DFT results

zinc-blende GaSb (space group F-43m), interstitial Ru by r²SCAN+rVV10 (remark: the guest may have taken a host atom's site) -> nearest-neighbour distance dNN of Ru (neighbour: Ga), charge +2 2.45 angstrom